r2SCAN run on CaCd2Br6 (space group P-31m) finished: shear modulus = 12 GPa, Young's modulus = 33 GPa
r2SCAN run on monoclinic Re6W2Zr3Hf (space group Cm, No. 8) finished: volume = 17.6 Å³ per atom
r2SCANh run on monoclinic Ta2Pa2Na2O11 (space group C2/c, No. 15) finished: net moment = 0.00 μB per atom
r2SCAN run on Ru3Pd (space group Cmcm) finished: volume = 13.8 Å³ per atom
r2SCAN run on tetragonal FeSr2LiN2 (space group P4_2/mnm, No. 136) finished: bulk modulus = 65 GPa
r2SCAN+rVV10 run on tetragonal BiAgCu (space group I4/mmm, No. 139) finished: energy of formation = 0.14 eV per atom
r2SCAN run on cubic Co16Mn8Si7B (space group Fm-3m, No. 225) finished: energy of formation = -0.41 eV per atom
r2SCAN run on Ti2MoC3 (space group Pnma), (010) surface finished: surface energy = 1.44 J/m²